When a neutral germanium vacancy in yttrium zinc germanide (YZnGe) [No. 194] (Ge-rich) is calculated with r²SCAN (remark: ends as Zn on Ge's site, 4.5 Å from a vacancy of Zn), the E_f is 2.08 eV.

We ran r²SCAN on calcium copper gallium germanide (Ca2Cu4Ga3Ge) [No. 115] and found that its A^U is 0.75.

We ran r²SCAN on intermetallic NiPd3Au4 [No. 139] and found that its EFG Vzz (Ni) is -15.9 ×10²¹ V/m², its EFG asymmetry (Ni) is 0.04, its modulus of the nickel nuclear quadrupole coupling e²Qq/h is 62.4 MHz, its highest pure quadrupole resonance frequency of nickel is 31.2 MHz, its EFG Vzz (Au) is -4.34 ×10²¹ V/m² and its EFG asymmetry (Au) is 0.66.

We ran HSE06 + spin-orbit coupling on p-type carriers in iron arsenide (FeAs2) [No. 58] and found that its max. power factor/τ (T = 300 K) is 31 ×10¹⁰ W/(m K² s), its max. power factor/τ (T = 600 K) is 90 ×10¹⁰ W/(m K² s) and its max. power factor/τ (T = 900 K) is 130 ×10¹⁰ W/(m K² s).

We ran r²SCAN+rVV10 and r²SCAN on cesium zinc sulfide (Cs2Zn3S4) [No. 72] and found that its h⁺ polaron eff. mass is 3.2 mₑ.

We ran r²SCAN with HSE06 band edges on fluorine replacing oxygen in NbLaNaKO5 [No. 129] (site 8j at 0.02 0.02 0.68, in the growth that favours it most) (remark: further charges may be stable) and found that its defect formation energy with EF halfway between the VBM and CBM is -0.67 eV.

We ran r²SCAN with HSE06 band edges on a silicon vacancy in SnTiCa2Si2O10 [No. 2] (remark: further charges may be stable) and found that its (4+/3+) defect level above the top of the valence band is 0.39 eV and its (4+/3+) defect level below the bottom of the conduction band is 4.66 eV.

We ran HSE06 + spin-orbit coupling on electron carriers in 14H-SiC and found that its Seebeck coefficient S at T = 900 K and doping concentration 1e+18 cm⁻³ is -624 μV K⁻¹, its Seebeck coefficient S at T = 900 K and doping concentration 1e+19 cm⁻³ is -426 μV K⁻¹, its Seebeck coefficient S at T = 900 K and doping concentration 1e+20 cm⁻³ is -235 μV K⁻¹ and its Seebeck coefficient S at T = 900 K and doping concentration 1e+21 cm⁻³ is -87 μV K⁻¹.

When barium replacing potassium in K3P6N11 [No. 213] (site 8c at 0.75 0.75 0.75, in equilibrium with the phases into which the crystal would decompose) is calculated with r²SCAN with HSE06 band edges, the defect formation energy with EF halfway between the VBM and CBM is 0.26 eV.

We ran r²SCAN+rVV10 on CsLaHgS3 [Cmcm] and found that its EFG Vzz (Hg) is -26.8 ×10²¹ V/m², its EFG asymmetry (Hg) is 0.11, its modulus of the mercury nuclear quadrupole coupling e²Qq/h is 251 MHz and its highest pure quadrupole resonance frequency of mercury is 126 MHz.

We ran r²SCAN on intermetallic Zr2Co2Pt [No. 127] and found that its EFG Vzz (Pt) is 30.7 ×10²¹ V/m² and its EFG asymmetry (Pt) is 0.00.

We ran r²SCAN on AuZr4C2P [No. 187] and found that its G is 72.6 GPa and its A^U is 0.17.

When Ti on Cu's site in Cu2TiTe3 [C2/m] (site 4i at 0.05 0 0.15, in the growth that favours it most) is calculated with r²SCAN with HSE06 band edges (remark: further charges may be stable), the defect formation energy at the valence band maximum (q = -1) is 1.56 eV.

We ran r²SCAN on NaHg2O2I [P6222] and found that its EFG Vzz (Hg) is -60.0 ×10²¹ V/m² and its EFG asymmetry (Hg) is 0.06.

We ran HSE06 + spin-orbit coupling on AlAs/InAlP (In fraction 0.4375) (substrate: GaAs(110)) and found that its conduction band offset ΔEc (positive if lower in the first layer) is 0.028 eV.

We ran r²SCAN + spin-orbit coupling on MnNbTe4 [P2/m] and found that its μ_orb of Mn (spins ∥ b) is 0.054 μ_B, its Mn orbital moment for magnetization along [403] is 0.055 μ_B and its Nb orbital moment for magnetization along [403] is -0.019 μ_B.

When Te2SO7 [No. 31] is calculated with r²SCAN+rVV10, the upper bound on the theoretical polarization switching field is 46.1 MV/cm.

We ran r²SCAN on Cr3Ni4Rh4 [Immm] and found that its electron occupation of the 3d subshell per chromium atom is 5.0, its centre of gravity of the occupied Cr 3d states with respect to the Fermi energy is -2.26 eV, its electron occupation of the 3d subshell per nickel atom is 8.8, its centre of gravity of the occupied Ni 3d states with respect to the Fermi energy is -2.03 eV, its electron occupation of the 4d subshell per rhodium atom is 8.3 and its centre of gravity of the occupied Rh 4d states with respect to the Fermi energy is -3.01 eV.

When C6H18HgMnN4Sb2Se5 [No. 2] is calculated with r²SCAN+rVV10, the EFG Vzz (Hg) is 23.0 ×10²¹ V/m², the EFG asymmetry (Hg) is 0.64, the modulus of the mercury nuclear quadrupole coupling e²Qq/h is 216 MHz and the highest pure quadrupole resonance frequency of mercury is 115 MHz.

When Nb2Fe3Ru [R-3m] is calculated with r²SCAN + spin-orbit coupling, the MAE density is -1.97 MJ/m³ and the MAE is -0.35 meV per magnetic atom.

We ran r²SCAN on intermetallic Ti3Ru2Au [No. 123] and found that its modulus of the gold nuclear quadrupole coupling e²Qq/h is 33.9 MHz and its highest pure quadrupole resonance frequency of gold is 16.9 MHz.

We ran HSE06 + spin-orbit coupling on Sr2CaAsN [Imma] and found that its S_undoped(600 K) is -312 μV K⁻¹ and its S_undoped(900 K) is -235 μV K⁻¹.

We ran r²SCAN+U+rVV10 on NiCO5 [No. 1] and found that its C24 is -1.0 GPa, its C25 is -1.0 GPa, its C26 is -12.6 GPa, its C34 is -2.5 GPa, its C35 is 0.4 GPa and its C36 is -0.9 GPa.

We ran r²SCAN+U on CoP2O7 [No. 2] and found that its E above hull is 123 meV/atom and its density ρ is 3.29 g/cc.